Calculated properties

Within SCAN+rVV10, Nb16CuPt [Cmmm] is found to have a density of states within about 0.4 eV of the Fermi level of 0.939 states/eV per atom.